Simulation summary

| formula | symmetry | method | calculated min. direct gap [eV] |
|---|---|---|---|
| Cs₂PbCl₅Br | I4mm | PBE0 | 2.838 |
| Sr₄SiGeO₈ | F222 | HSE06 | 5.483 |